DFT results

Ba₃Ru₂O₇ in #139 was studied in r²SCAN, where its modulus of rigidity (G) equals 68 GPa and its E equals 175 GPa.